Task: estimate the r2SCAN result for Ta6W5Sb2 (space group P4/mmm).
Answer: net spin moment 0.00 μB/atom

Q: What does r2SCAN give for BeIn2O4 (space group Pnma)?
A: The volume per atom is 11.3 Å³/atom.

Task: estimate the r2SCAN result for YRh5 (space group P6/mmm).
Answer: ΔHf -0.32 eV atom⁻¹

Task: estimate the HSE06 result for CsDyO2 (space group P63/mmc) (remark: 4f moments left out).
Answer: net spin moment 0.00 μB/atom